Simulation summary

ordered Ga$_{0.5}$Al$_{0.5}$Sb (P3m1, #156), uniaxially strained by +1.5% along [11$\bar{2}$0], zero transverse strain by PBE+D3 → reciprocal of the direction-averaged inverse hole effective mass 0.082 m0
Sc$_{4}$AsN$_{3}$ (Cm, #8) by LAK (remark: doubtful) → reciprocal of the direction-averaged inverse hole effective mass 1.124 m0